Q: What does r2SCAN+rVV10 give for the reaction Mo(CO)6 → Mo(CO)5* + CO at a full inhibitor layer of butanoic acid (bound by nPrCOOH + NH2* → C4H7O2* + NH3; 4.3 per nm²) on a-Si3N4 slab terminated by NH2 (4.3 nm⁻²) and NH (4.3 nm⁻²) (cell footprint 1.16 nm²) (remark: one patch of a glass that a learned potential made; the slab has a lower form)?
A: The q_Bader of the reacting N atom at the transition state is -1.92 e, the q_Bader of the reacting Mo atom at the transition state is 1.44 e and the q_Bader of the reacting C atom at the transition state is 1.19 e.